crystal  theory  barrier height from the adsorbed reactant to the transition state [eV]
dissociation of adsorbed CHCHCHC into adsorbed CCHCHC and H on Ru(10-11)  RPBE//rev-vdW-DF2  0.45